First-principles data

Ta2Nb9 (space group C2/m), +3% uniaxial strain along [001] by PET-OMAD-S (machine-learned potential) => volume 17.6 Å³ per atom
Ni4AgPdSn8 (space group No. 12), under biaxial strain of -1% in the (001) plane by MACE-MPA-0 (machine-learned potential) => volume 20.0 Å³ per atom
SrSn3Ti4O12 (space group No. 38), at a pressure of 12 GPa by PBEsol => volume 11.4 Å³ per atom
TaTiNb5Pd (space group No. 71), ε_[100] = -1.2%, uniaxial by PET-MAD-S 1.6 (machine-learned potential) => volume 17.4 Å³ per atom
Rb2GeBr3Cl2I (space group Cm), Cm order with 50% unlike pairs by PET-MAD-S 1.6 (machine-learned potential) => energy relative to the Cm order with 60% unlike pairs -1.473 meV/atom
Zr3Ru2Cu (space group No. 65) by PET-OMat-S (machine-learned potential) => shear modulus (Hill average) 51.05 GPa, Young's modulus (Hill average) 137.9 GPa, Poisson's ratio (Hill average) 0.351, longitudinal speed of sound in a polycrystal 5.107 km/s, transverse speed of sound in a polycrystal 2.448 km/s, elastic Debye temperature 315.5 K
InGa4AlP6 (space group No. 25), ε_[001] = +3%, uniaxial by PBEsol => calculated band gap 1.29 eV
ordered RbAu3Sn0.5Si0.5 (space group No. 160) by WC => density of states within about 0.2 eV of the Fermi level 0.167 states/eV per atom